Simulation summary

cubic La₃SnO (Pm-3m, #221) / r2SCAN+rVV10 / rigidity modulus 39 GPa / Young modulus 100 GPa
monoclinic tungsten sulfide selenide (Pm, #6) / r2SCAN+rVV10 / E_form -0.76 eV/atom